[GGA-PBEsol] Ba1 Cu1 I1 O6 (P312), neutral vacant copper site, 54-atom supercell: net spin magnetisation per cell = 7 μB, largest local magnetic moment (spin contribution) = 0.875 μB
[PET-MAD-S 1.6 (machine-learned potential)] La2 Mg1 Pt3 Zn4 (C222), substitutional silver on the zinc site (site 1 of 3), 1/12 substitution: energy of substitution = 0.67 eV
[GGA-PBEsol] RhGaSb (F-43m), neutral Sb vacancy, 24-atom cell, from the pure elements: energy of formation = 2.49 eV
[MACE-MPA-0 (machine-learned potential)] NbW5Mo4 (P4/mmm), (110) surface, 4.5 Å film: E_surf = 2.82 J/m²
[r²SCAN] Ga4 Hf1 V2 (I4/mmm), (1 0 1) facet, t_film = 4.0 Å: electronic DOS in a window of about ±0.2 eV centered on the Fermi energy = 0.947 states/eV per atom
[GGA-PBEsol] As1 In6 P2 Sb3 (Pm), neutral vacant antimony site (site 3 of 3), pure-element reservoirs, 24-atom supercell: energy of formation = 1.82 eV
[HSE] YNbN2O (Pmc21), (010) surface, 12.3 Å film: nearest-neighbor distance averaged over all atoms = 2.007 Å, extent of the slab's atomic coordinates along the surface normal = 10.69 Å, closest atom–atom distance = 1.866 Å
[r²SCAN] Ge1 Mg2 (P31m), substitutional lead on the magnesium site (4-fold site), 1/18 substitution: unit-cell parameter a = 7.147 Å, length of lattice vector c = 4.179 Å, ⟨d_NN⟩ (dopant site, 4-fold coordination) = 2.893 Å, relative change in volume per atom = 2.958 %
[PBE0@PBE] In4 S1 Se3, two-dimensional structure (remark: doubtful): ionisation energy = 6.79 eV
[rev-vdW-DF2] TaW3S5Se3 (P1), neutral Se-on-S antisite (site 2 of 5), 24-atom cell: electronic DOS in a window of about ±0.4 eV centered on the Fermi energy = 0.235 states/eV per atom
[GGA-PBEsol] RbAg3CdC6N6 (P312), neutral N vacancy, 34-atom cell: net spin magnetisation per cell = 1 μB, largest local magnetic moment (spin contribution) = 0.547 μB
[HSE] V7Si (I4/mmm), (100) surface, 8.4 Å film: electronic DOS in a window of about ±0.2 eV centered on the Fermi energy = 0.689 states/eV per atom
[optB88-vdW] Cr1 F5 (Pbcm), substitutional manganese on the chromium site, 1/4 substitution (remark: doubtful: it includes the strain energy of another functional's geometry): energy of substitution = 1.48 eV
[HSE] Sr2CdAs2 (Cmc21), neutral As vacancy (8-fold site), 30-atom cell: theoretical largest energy gap near the Fermi level = 0.519 eV, theoretical energy gap between occupied and unoccupied states = 0.426 eV, net spin magnetisation per cell = 1 μB, largest local magnetic moment (spin contribution) = 0.094 μB
[HSE12] C2 Co3 O10 Se2 (C2/m), neutral cobalt-on-selenium antisite, 34-atom supercell: theoretical largest energy gap near the Fermi level = 1.425 eV, theoretical energy gap between occupied and unoccupied states = 0.308 eV, net spin magnetisation per cell = 21 μB, largest local magnetic moment (spin contribution) = 2.834 μB
[WC] As1 K1 (P2₁2₁2₁), (0 0 1) facet, t_film = 5.8 Å: ionisation energy = 1.59 eV
[GGA-PBEsol] Cu2ZnSiS3Te (Cm), (010) surface, 3.8 Å film: CBM depth below vacuum = 3.88 eV
[PBE0] Cl11 F1 I2 Rb2 (Cm), long dopant–dopant distance (remark: doubtful: the cells may differ in a second way, such as a distortion that only some of them made, so their differences needn't come from the stated change): theoretical largest energy gap near the Fermi level = 3.565 eV, theoretical energy gap between occupied and unoccupied states = 3.565 eV
[GGA-PBEsol] NbMo3WAl (Cm): electronic DOS in a window of about ±0.4 eV centered on the Fermi energy = 0.717 states/eV per atom, mixing enthalpy with respect to C2/m Mo₄WAl and C2/m Nb₄WAl = -5.045 meV per atom
[PBEsol+U] Au1 Cl6 Cs1 Cu1 Rb1 (I4̄m2) (remark: doubtful: it includes the strain energy of another functional's geometry): mixing enthalpy with respect to I4/mmm Cs₂CuAuCl₆ and I4/mmm Rb₂CuAuCl₆ = 0.632 meV per atom
[vdW-DF3-opt2] Cu2 Hf1 P2 (C2/m): electronic DOS in a window of about ±0.4 eV centered on the Fermi energy = 0.160 states/eV per atom
[r²SCAN] Co3 Ni6 Pd1 (P2₁/m), (0 1 0) facet, t_film = 7.0 Å: E_surf = 2.36 J/m²
[PET-OMat-S+D3(BJ) (machine-learned potential)] Hf3 S1 Se9 Zr2 (Cm), two-dimensional structure, N = 2 layers: cleavage energy E_cl = 0.45 J/m²
[TM] Pt5 Ti1 (Cmmm), (1 0 0) facet, t_film = 5.8 Å: electronic DOS in a window of about ±0.2 eV centered on the Fermi energy = 0.731 states/eV per atom
[rev-vdW-DF2] C4 Hf1 Nb1 Ta6 (Cm): electronic DOS in a window of about ±0.4 eV centered on the Fermi energy = 0.429 states/eV per atom
[PBEsol+DMFT] N1 Ta1 V2 (C2/m), (0 0 1) facet, t_film = 5.6 Å: largest long-lived d-shell local moment in the paramagnetic state = 1.214 μB, largest instantaneous d-shell magnetic moment = 2.241 μB, quasiparticle mass renormalisation = 1.838
[OFR2] Se2 Sn1 Ta1 (P6₃/mmc) (remark: doubtful): electronic DOS in a window of about ±0.4 eV centered on the Fermi energy = 0.413 states/eV per atom
[PET-OMat-S (machine-learned potential)] Co2 Fe6 Ni2 Pd1 Pt1 (Cm): bulk modulus K = 152 GPa
[PET-MAD-S 1.6 (machine-learned potential)] Al1 C1 Ta3 (Cmcm): bulk modulus K = 190 GPa
[HSE] Ca1 Cl6 Rb1 V1 (P312), neutral calcium self-interstitial, 27-atom supercell: net spin magnetisation per cell = 8 μB
[r²SCAN] In2Ga6AsSb7 (P1), Sn substituting for In (site 2 of 2), 1 in 6 (remark: doubtful): energy of substitution = 0.79 eV
[TPSS] Br3 Ca3 Sb1 (Pm3̄m), substitutional tin on the antimony site, 1/4 substitution (remark: doubtful: it includes the strain energy of another functional's geometry): energy of substitution = 2.24 eV